Compound	Symmetry	Functional	net magnetic moment μ [μ_B/atom]
orthorhombic CaIr2Al10	Cmcm	DFT (r2SCAN)	0.00
tetragonal Ba4SnSb	I4_1/amd	r2SCAN+rVV10	0.16